Calculated properties

Within r2SCAN+rVV10, monoclinic C5H8N4O3 (P21, monoclinic) is found to have a B/G of 2.56, a longitudinal wave speed c_L of 3.84 km/s, a shear sound velocity of 1.95 km/s, a v_m of 2.18 km/s, a Debye temp. of 313 K and a κ_min of 1.0 W/m-K.
tetragonal ordered Ba0.5Ca0.5Au (P4/mmm, tetragonal) was studied in r2SCAN, where its N_5d(E_F) of Ba in states/(eV·Ba atom) equals 0.98, its N_3d(E_F) of Ca in states/(eV·Ca atom) equals 0.56 and its N_5d(E_F) of Au in states/(eV·Au atom) equals 0.048.